Computed values

AgTlGeF6 (F-43m) (using the NaTlGeF6 cell parameters) was studied in PET-MAD-S 1.6 (machine-learned potential), where its GH equals 10.65 GPa, its isotropic Young's modulus in the Voigt–Reuss–Hill (VRH) scheme equals 30.51 GPa, its single-crystal elastic constant C11 equals 123.3 GPa, its single-crystal elastic constant C12 equals 50.23 GPa, its single-crystal elastic constant C44 equals 3.07 GPa and its Poisson's ratio (Voigt–Reuss–Hill average) equals 0.432. Within MACE-MPA-0+D3(BJ) (machine-learned potential), CaAl2SnO6 (P-3m1) is found to have a GH of 49.72 GPa, an isotropic Young's modulus in the Voigt–Reuss–Hill (VRH) scheme of 135.0 GPa, a single-crystal elastic constant C11 of 223.1 GPa, a single-crystal elastic constant C12 of 113.8 GPa, a single-crystal elastic constant C13 of 147.2 GPa and a single-crystal elastic constant C33 of 164.4 GPa.